First-principles data

compound & case & functional & remark & zero-point correction to the barrier [eV] \\
\hline
Cl penetration into Ru(0001) & 1.7 Cl atoms/nm², from its most stable site on the surface to that 2.15 to 4.3 Å deep & rev-vdW-DF2 & not checked against measurements; rough, as the saddle is mainly a motion of other atoms; the saddle leads to a state with a displaced host atom & 0.02 \\